Simulation summary

HSE06 run on α-Al2O3 (R-3c), C on Al's site next to a vacancy of Al, charge -1, spin 1/2, about C1 symmetry, nucleus: O with 3 Al at 1.87 to 1.94 Å, with the most spin finished: principal component of A(¹⁷O) with the smallest absolute value = 69.4 MHz, ¹⁷O A-tensor eigenvalue of intermediate magnitude = 69.9 MHz, ¹⁷O A-tensor eigenvalue of largest magnitude = -296 MHz, core contribution to the ¹⁷O Fermi contact term = 102 MHz
HSE06 run on monoclinic HfO2 (P21/c), Ta on Hf's site, charge -1, spin 1, about C1 symmetry, nucleus: O with 2 Hf at 2.00 to 2.07 Å and 1 Ta at 2.11 Å, 2.11 Å from the atom with the most spin finished: principal component of A(¹⁷O) with the smallest absolute value = 0.09 MHz, ¹⁷O A-tensor eigenvalue of intermediate magnitude = 3.77 MHz, ¹⁷O A-tensor eigenvalue of largest magnitude = 6.84 MHz, core contribution to the ¹⁷O Fermi contact term = 1.02 MHz
HSE06 run on α-quartz SiO2 (P3221), Mg on Si's site next to interstitial F, charge -2, spin 1/2, about C1 symmetry, nucleus: O with 1 Si at 1.67 Å and 1 Mg at 2.19 Å, part of the defect and with the most spin finished: principal component of A(¹⁷O) with the smallest absolute value = 87.0 MHz, ¹⁷O A-tensor eigenvalue of intermediate magnitude = 89.7 MHz, ¹⁷O A-tensor eigenvalue of largest magnitude = -308 MHz, core contribution to the ¹⁷O Fermi contact term = 111 MHz
HSE06 run on rutile O2Ti, Cu substituting for Ti, charge -2, spin 1/2, about C2h symmetry, nucleus: O with 2 Ti at 1.85 Å and 1 Cu at 2.09 Å, 2.09 Å from the atom with the most spin, mean of 2 alike finished: principal component of A(¹⁷O) with the smallest absolute value = -6.36 MHz, ¹⁷O A-tensor eigenvalue of intermediate magnitude = -6.60 MHz, ¹⁷O A-tensor eigenvalue of largest magnitude = -13.3 MHz, core contribution to the ¹⁷O Fermi contact term = 1.21 MHz
HSE06 run on monoclinic O2Zr, Fe substituting for Zr, charge 0, spin 2, about C1 symmetry, nucleus: O with 1 Fe at 2.02 Å and 3 Zr at 2.19 to 2.54 Å, 2.02 Å from the atom with the most spin (remark: the ground state is unsure) finished: principal component of A(¹⁷O) with the smallest absolute value = -1.30 MHz, ¹⁷O A-tensor eigenvalue of intermediate magnitude = -6.00 MHz, ¹⁷O A-tensor eigenvalue of largest magnitude = -7.31 MHz, core contribution to the ¹⁷O Fermi contact term = 0.08 MHz
HSE06 run on ordered Hf0.5Zr0.5O2 (Pc), La substituting for Hf, polar orthorhombic phase, Hf and Zr in alternate (001) planes, charge +1, spin 1, about C1 symmetry, nucleus: O with 2 Hf at 2.14 to 2.20 Å, 1 Zr at 2.28 Å and 1 O at 2.31 Å, with the most spin (remark: a lower, rearranged state exists; the defect's images may have set the spin's place) finished: principal component of A(¹⁷O) with the smallest absolute value = 19.6 MHz, ¹⁷O A-tensor eigenvalue of intermediate magnitude = 20.3 MHz, ¹⁷O A-tensor eigenvalue of largest magnitude = -124 MHz, core contribution to the ¹⁷O Fermi contact term = 41.3 MHz
HSE06 run on GaInO4Zn (P2/m), P substituting for O, Ga and Zn ordered in rows, charge 0, spin 1/2, on the O site with 2 Ga and 2 Zn at a mean 2.03 Å, about Cs symmetry, nucleus: O with 1 Zn at 1.97 Å and 3 In at 2.15 to 2.17 Å, 3.03 Å from the atom with the most spin (remark: this charge is never the stable one) finished: principal component of A(¹⁷O) with the smallest absolute value = -22.2 MHz, ¹⁷O A-tensor eigenvalue of intermediate magnitude = -22.4 MHz, ¹⁷O A-tensor eigenvalue of largest magnitude = -43.3 MHz, core contribution to the ¹⁷O Fermi contact term = 5.53 MHz
HSE06 run on beta-Ga2O3, interstitial C, charge +3, spin 1/2, about Cs symmetry, nucleus: O with 1 C at 1.37 Å and 2 Ga at 1.97 to 2.15 Å, 1.37 Å from the atom with the most spin, mean of 2 alike (remark: this charge is never the stable one) finished: principal component of A(¹⁷O) with the smallest absolute value = -11.0 MHz, ¹⁷O A-tensor eigenvalue of intermediate magnitude = -12.3 MHz, ¹⁷O A-tensor eigenvalue of largest magnitude = -66.0 MHz, core contribution to the ¹⁷O Fermi contact term = 12.7 MHz